Simulation summary

## orthorhombic F (Cmce)
rev-vdW-DF2 results
mean electron effective mass: 3.53 electron masses

## orthorhombic Pb3 Ti5 (Cmmm)
r2SCAN meta-GGA results
remark: doubtful: the average over energy may be far from the value at the Fermi level itself, and can even change the other way
density of states within about 0.2 eV of the Fermi level: 1.058 states/eV per atom